Simulation summary

Crystal; Symmetry; System; Theory; Result
Ba2(CN2)Br2; C2/m; temperature: 300; DFT (r2SCAN); "lattice thermal conductivity in its best direction at 300 K by the Boltzmann equation in r2SCAN 2.55 W/(m K); lattice thermal conductivity in its worst direction at 300 K by the Boltzmann equation in r2SCAN 1.94 W/(m K); ratio of the best direction's lattice thermal conductivity to the worst's at 300 K by the Boltzmann equation in r2SCAN 1.31; mean lattice thermal conductivity with one isotope of each element at 300 K by the Boltzmann equation in r2SCAN 2.19 W/(m K); mean width of the phonons, as a share of their frequency, in r2SCAN at 300 K 3.2 %; share of the lattice thermal conductivity that is tunnelling between modes in r2SCAN at 300 K 6 %"
La3AgSiSe7; P63; temperature: 300; r²SCAN+rVV10; "lattice thermal conductivity in its best direction at 300 K by the Boltzmann equation in r2SCAN 2.42 W/(m K); mean lattice thermal conductivity with one isotope of each element at 300 K by the Boltzmann equation in r2SCAN 1.72 W/(m K); share of the heat-carrying phonons' scattering that is by four-phonon collisions at 300 K by the Boltzmann equation in r2SCAN 7 %; free path beyond which half of the heat is carried at 300 K by the Boltzmann equation in r2SCAN 26.9 nm"
RaAl2S4; I422; temperature: 300; DFT (r2SCAN); "lattice thermal conductivity in its best direction at 300 K by the Boltzmann equation in r2SCAN 9.85 W/(m K); mean lattice thermal conductivity with one isotope of each element at 300 K by the Boltzmann equation in r2SCAN 4.61 W/(m K); share of the heat-carrying phonons' scattering that is by four-phonon collisions at 300 K by the Boltzmann equation in r2SCAN 9 %; free path beyond which half of the heat is carried at 300 K by the Boltzmann equation in r2SCAN 13.7 nm"
ZnAu2O4; C2/c; temperature: 300; DFT (r2SCAN); "lattice thermal conductivity in its best direction at 300 K by the Boltzmann equation in r2SCAN 3.75 W/(m K); lattice thermal conductivity in its worst direction at 300 K by the Boltzmann equation in r2SCAN 2.55 W/(m K); ratio of the best direction's lattice thermal conductivity to the worst's at 300 K by the Boltzmann equation in r2SCAN 1.47; mean lattice thermal conductivity with one isotope of each element at 300 K by the Boltzmann equation in r2SCAN 2.99 W/(m K); mean width of the phonons, as a share of their frequency, in r2SCAN at 300 K 3.2 %; share of the lattice thermal conductivity that is tunnelling between modes at 300 K by the Boltzmann equation in r2SCAN 10 %"
ZnCN2; R3m; temperature: 300; DFT (r2SCAN); "lattice thermal conductivity in its best direction at 300 K by the Boltzmann equation in r2SCAN 14.32 W/(m K); lattice thermal conductivity in r2SCAN at 300 K in the worst direction 8.36 W/(m K); ratio of the lattice thermal conductivity in r2SCAN at 300 K in the best direction to that in the worst 1.7; mean lattice thermal conductivity with one isotope of each element at 300 K by the Boltzmann equation in r2SCAN 10.59 W/(m K); mean width of the phonons, as a share of their frequency, at 300 K by the Boltzmann equation in r2SCAN 1.8 %; free path beyond which half of the heat is carried at 300 K by the Boltzmann equation in r2SCAN 46.3 nm"
KBeB3N4; P-6m2; temperature: 300; DFT (r2SCAN); "lattice thermal conductivity in its best direction at 300 K by the Boltzmann equation in r2SCAN 26.42 W/(m K); mean lattice thermal conductivity with one isotope of each element at 300 K by the Boltzmann equation in r2SCAN 20.21 W/(m K); share of the heat-carrying phonons' scattering that is by four-phonon collisions at 300 K by the Boltzmann equation in r2SCAN 16 %; free path beyond which half of the heat is carried at 300 K by the Boltzmann equation in r2SCAN 19.8 nm"
Cu2MgSiSe4; Pmn21; temperature: 300; DFT (r2SCAN); "lattice thermal conductivity in its best direction at 300 K by the Boltzmann equation in r2SCAN 3.74 W/(m K); mean lattice thermal conductivity with one isotope of each element at 300 K by the Boltzmann equation in r2SCAN 3.56 W/(m K); share of the heat-carrying phonons' scattering that is by four-phonon collisions at 300 K by the Boltzmann equation in r2SCAN 13 %; free path beyond which half of the heat is carried at 300 K by the Boltzmann equation in r2SCAN 125.9 nm"
Ba2LaGaO5; Ama2; -; DFT (r2SCAN); "lattice thermal conductivity in its best direction at 300 K by the Boltzmann equation in r2SCAN 1.37 W/(m K); free path beyond which half of the heat is carried at 300 K by the Boltzmann equation in r2SCAN 15.7 nm; mean lattice thermal conductivity with one isotope of each element at 300 K by the Boltzmann equation in r2SCAN 1.32 W/(m K); share of the heat-carrying phonons' scattering that is by four-phonon collisions at 300 K by the Boltzmann equation in r2SCAN 17 %"